Computed values

Crystal & Space group & Case & Functional & Remark & Result & experiment \\
\hline
MoGeSi & I4mm, no. 107 & - & PET-OMAD-S (machine-learned potential) & - & shear modulus (Hill average) 141.8 GPa; Young's modulus (Hill average) 339.2 GPa; elastic constant C11 338.9 GPa; elastic constant C12 109.5 GPa; elastic constant C13 91.72 GPa; elastic constant C33 412.1 GPa & - \\
ordered Zr$_{0.5}$Hf$_{0.5}$N(1 1 0) slab & P4/mmm, no. 123 & 9.0-Å-thick slab & DFT-PBEsol & - & surface energy 1.70 J/m² & - \\
InGa3N4 & P63mc & neutral N vacancy (site 2 of 2), 32-atom cell & DFT-PBE & doubtful & net spin moment of the cell 0.121 μB; largest spin moment on one atom 0.016 μB & - \\
InVSe$_4$ & Pmn2$_1$, no. 31 & isolated sheet, 2 ML & vdW-DF-C09 & - & density of states within about 0.2 eV of the Fermi level 0.474 states/eV per atom & - \\
Ga2SeS & P3m1 & sheet, 1 layer & DFT (LDA) & doubtful & ionization potential 6.30 eV & - \\
ordered Ga$_{0.5}$Al$_{0.5}$As(11$\bar{2}$0) slab & P3m1, no. 156 & 6.1-Å-thick slab & DFT-PBEsol & doubtful: it includes the strain energy of another functional's geometry & surface energy 0.73 J/m² & - \\
ordered KTa$_{0.5}$Nb$_{0.5}$O$_3$ & P4/mmm, no. 123 & - & WC & - & computed widest gap near the Fermi level 1.614 eV; computed gap between filled and empty levels 1.614 eV & KTa0.5Nb0.5O3 (alloy): band gap = 3.6 eV \\
Sn2Ge2SSe3 & Pm & neutral Se vacancy (site 4 of 6), 32-atom cell, from the pure elements & r2SCAN+rVV10 & - & formation energy 2.38 eV & - \\
ordered In$_{0.5}$Ga$_{0.5}$AlO$_3$ & R3, no. 146 & Pb atom occupying an Al lattice site (PbAl) (site 2 of 2), 1 in every 8 substituted & vdW-DF-C09 & doubtful: it includes the strain energy of another functional's geometry & substitution energy 6.76 eV & - \\
AlGa5Se3S3 & - & neutral Ga vacancy (next to 1 Al, 2 S and 1 Se) in a sheet, 36-atom cell, from the pure elements & DFT (LDA) & doubtful: it includes the strain energy of another functional's geometry & formation energy 2.47 eV & - \\
Au$_2$PbP$_2$(1 1 0) slab & Cmcm, no. 63 & 6.4-Å-thick slab & DFT-PBE & - & density of states within about 0.2 eV of the Fermi level 0.376 states/eV per atom & - \\
ordered PbS$_{0.5}$Se$_{0.5}$(11$\bar{2}$0) slab & R$\bar{3}$m, no. 166 & 8.5-Å-thick slab & DFT-PBEsol & - & mean distance to the nearest neighbour 2.758 Å; distance between the film's outermost nuclei 6.295 Å; shortest distance between two atoms 2.723 Å & - \\